According to r2SCAN, Cs2BeH4 (space group Pnma) has a DOS effective mass m_d* of the conduction band of 3.1 m_0, an effective density of states at the conduction band edge at 300 K of 1.4e+20 cm^-3, an E_CB2 − E_CB1 of 0.00 eV, a hole effective mass m_h* of 3.5 m_0, a hole density-of-states effective mass of 3.8 m_0 and a N_v at 300 K of 1.8e+20 cm^-3.
At the r2SCAN+rVV10 level, MnRhSe4 (space group P2/m) shows a magnetic moment of 0.00 Bohr magnetons per atom.